Task: estimate the LDA on r²SCAN+rVV10 geometries result for a shorted capacitor of polar (Pca21) Hf0.5Zr0.5O2 (001) between Ti-ended TiN(111) electrodes (8 cation planes thick, ordered alloy, rock-salt TiN strained to fit the film, abrupt single-domain model, polarization counted from cubic fluorite, with 1/2 N added for each outermost cation at its top interface, polarized away from the top interface) (remark: not checked against measurements; the film became distorted at an interface; the reference film became distorted at an interface).
Answer: electron barrier shift ΔΦ_e at the upper interface (nonstoichiometric minus stoichiometric) 0.28 eV

Task: estimate the r²SCAN+rVV10 result for a short-circuited Mo(110)/Hf0.5Zr0.5O2(001)/Mo(110) capacitor with a polar Pca2_1 film (8 cation planes thick, ordered alloy, bcc Mo strained to fit the film, abrupt single-domain model, polarization counted from cubic fluorite, with Al in place of all the outermost cations and 1/2 O removed for each outermost cation at its top interface, polarized away from the top interface) (remark: not checked against measurements).
Answer: electron barrier shift ΔΦ_e at the upper interface (nonstoichiometric minus stoichiometric) 1.07 eV

Task: estimate the RPBE on r²SCAN+rVV10 geometries result for a shorted capacitor of wurtzite Al0.67Sc0.33N (0001) between Al(111) electrodes (8 cation planes thick, ordered alloy with zigzag chains of the rarer cation, fcc Al strained to fit the film, abrupt single-domain model, with 2/3 N added for each outermost cation at its top interface, polarized toward the top interface) (remark: not checked against measurements; an electrode reconstructed; an electrode reconstructed in the reference capacitor).
Answer: electron barrier shift ΔΦ_e at the upper interface (nonstoichiometric minus stoichiometric) -0.14 eV

Q: What does r²SCAN+rVV10 give for a shorted capacitor of polar (Pca21) Hf0.5Zr0.5O2 (001) between W(110) electrodes (8 cation planes thick, ordered alloy, bcc W strained to fit the film, abrupt single-domain model, polarization counted from cubic fluorite, with 1 O removed for each outermost cation at its top interface, polarized away from the top interface) (remark: not checked against measurements)?
A: The electron barrier shift ΔΦ_e at the upper interface (nonstoichiometric minus stoichiometric) is -0.12 eV.

Task: estimate the r²SCAN+rVV10 result for a short-circuited Ru(0001)/Hf0.5Zr0.5O2(111)/Ru(0001) capacitor with a polar Pca2_1 film (6 cation planes thick, ordered alloy, hcp Ru strained to fit the film, abrupt single-domain model, polarization counted from cubic fluorite, with 1 O removed for each outermost cation at its top interface, polarized away from the top interface) (remark: not checked against measurements).
Answer: electron barrier shift ΔΦ_e at the upper interface (nonstoichiometric minus stoichiometric) -0.26 eV

Task: estimate the PBEsol on r²SCAN+rVV10 geometries result for a wurtzite-type Al0.67Sc0.33N(0001) capacitor with Ti-terminated TiN(111) electrodes at zero bias (8 cation planes thick, ordered alloy with zigzag chains of the rarer cation, rock-salt TiN strained to fit the film, abrupt single-domain model, with 2/3 N added for each outermost cation at its top interface, polarized away from the top interface) (remark: not checked against measurements; the electrode is strained by up to 5.6%; an electrode reconstructed).
Answer: electron barrier shift ΔΦ_e at the upper interface (nonstoichiometric minus stoichiometric) 1.05 eV

Q: What does r²SCAN+rVV10 give for a shorted capacitor of wurtzite Al0.67Sc0.33N (0001) between Pt(111) electrodes (8 cation planes thick, ordered alloy with zigzag chains of the rarer cation, fcc Pt strained to fit the film, abrupt single-domain model, with Al in place of all the outermost cations at its top interface, polarized away from the top interface) (remark: not checked against measurements)?
A: The electron barrier shift ΔΦ_e at the upper interface (nonstoichiometric minus stoichiometric) is 0.09 eV.

Q: What does PBEsol on r²SCAN+rVV10 geometries give for a shorted capacitor of tetragonal (P4mm) BaTiO3 (001) between SrO-ended SrRuO3(001) electrodes (17 cation planes thick, ending in TiO2, cubic perovskite SrRuO3 strained to fit the film, abrupt single-domain model, with Hf in place of all the outermost cations at its top interface, polarized toward the top interface) (remark: not checked against measurements; a band edge may be pinned at the Fermi level)?
A: The electron barrier shift ΔΦ_e at the upper interface (nonstoichiometric minus stoichiometric) is -0.04 eV.